Al3Au2CuTi2Hf (#38); SevenNet-0 (machine-learned potential); lowest optical phonon at the zone centre (negative if imaginary) 52.83 cm⁻¹
Ir2SrO6 (#162), +5.4% shear strain between [11-20] and [1-100]; DFT (PBEsol); lowest optical phonon at the zone centre (negative if imaginary) 104.5 cm⁻¹
YScO2 (#166), on the lattice of LaYO2; r2SCAN meta-GGA; lowest optical phonon at the zone centre (negative if imaginary) -204.9 cm⁻¹
L11 AgPt; EAM (force field); lowest optical phonon at the zone centre (negative if imaginary) 76.22 cm⁻¹